Calculated properties

formula, space group, system, method, remark, result
clean RuAl(110) surface, -, "Co atom (in C10H8Co; bonded to 10 C, and to Ru of the surface) of reacted CoCp2 (split into C10H8Co (on Ru) and 2 × H (on Ru)), θ = 1.00 nm⁻²", r2SCAN on r2SCAN+rVV10 geometries, other products may be lower, "Co Bader charge (ground state) 0.69 e; net Bader charge of the core-ionized cobalt atom, core-hole charge included 0.54 e; adsorbate Bader electron gain in the core-hole state (overstates charge transfer) 1.00"
TiAlN2, I41/amd, "Co on Al's site, an ordered alloy", r2SCAN, -, partial charge on cobalt from Bader analysis 0.92 e; μ(Co) 2.01 μ_B; V_rel 1.3 Å³; minimum Co-N distance 2.10 angstrom
TaB2, P6/mmm, Co substitutional on B, r2SCAN, -, partial charge on cobalt from Bader analysis -0.93 e; μ(Co) 0.0 μ_B; V_rel 6.8 Å³; minimum Co-B distance 1.88 angstrom
pristine CoSi2(111) terminated by a complete Si–Co–Si triple layer, -, "surface Co atom (bonded to 7 Si, and to C of the adsorbate; 0.4 Å below the adsorbate-free surface's top heavy atom) beside intact adsorbed CF2, θ = 0.91 nm⁻²", r2SCAN on r2SCAN+rVV10 geometries, "at best metastable, as a reacted form is lower", "Co Bader charge (ground state) -0.73 e; net Bader charge of the core-ionized cobalt atom, core-hole charge included -0.53 e"
TiC, Fm-3m, "Co migration by the vacancy mechanism, on C's site, paired with a vacancy of C", r2SCAN, -, "Bader charge of Co in the lowest-energy configuration -0.91 e; m_Co, lowest-energy state 0.0 μ_B; relaxation volume in the lowest-energy state 10.3 Å³; closest Co-Ti contact in the lowest-energy structure 2.06 angstrom; closest Co-C contact in the lowest-energy structure 2.18 angstrom"
"one Co atom on suspended single-layer 1H-WSe2 with a vacancy cluster of one W plus three nearest-neighbour Se atoms, cut from the top face", -, at its adsorption site for approach from above, r2SCAN+rVV10, -, Bader partial charge of cobalt 0.27 e; Co magnetic moment (Hirshfeld) 1.22 μ_B; N↑ − N↓ 1 μ_B; minimum Co–Se distance 2.37 angstrom; minimum Co–W distance 2.51 angstrom
an extra Co atom in amorphous SiO2, -, "charge +1, mean over cells' lowest sites", r2SCAN, a learned potential made the glass, Bader partial charge of cobalt 0.82 e; N↑ − N↓ 2 μ_B
Ru, Fm-3m, Co substituting for Ru at the (111) coherent twin boundary, r2SCAN, -, "Q_Bader(Co), site nearest the fault plane 0.20 e; nearest-neighbor distance of Co on the site nearest the fault plane 2.641 angstrom; QTAIM charge of Co at a site remote from the fault 0.21 e; shortest bond length of Co in the bulk-like region away from the fault 2.671 angstrom; relaxation volume far from the fault -2.1 Å³"
clean Co(0001) surface, -, "surface Co atom (bonded to 9 Co, and to As of the adsorbate; level with the adsorbate-free surface's top heavy atom; one of 2 alike) beside reacted AsH3 (split into As (on Co) and 3 × H (on Co)), θ = 1.19 nm⁻²", r2SCAN on r2SCAN+rVV10 geometries, other products may be lower, "Co Bader charge (ground state) -0.04 e; net Bader charge of the core-ionized cobalt atom, core-hole charge included -0.14 e; ground-state local spin moment of Co 1.67 μ_B; m_spin at the Co site (core hole present) 0.35 μ_B"
clean Rh(111) surface, -, "Co atom (bonded to 7 C, and to Rh of the surface) of intact adsorbed CoCp(CO)2, θ = 1.01 nm⁻²", r2SCAN on r2SCAN+rVV10 geometries, "at best metastable, as a reacted form is lower", "Co Bader charge (ground state) 0.57 e; net Bader charge of the core-ionized cobalt atom, core-hole charge included 0.43 e; adsorbate Bader electron gain in the core-hole state (overstates charge transfer) 1.04"
V2N, P-31m, Co substitutional on vanadium, r2SCAN, -, partial charge on cobalt from Bader analysis 0.16 e; μ(Co) 1.50 μ_B; V_rel -0.9 Å³; minimum Co-N distance 1.93 angstrom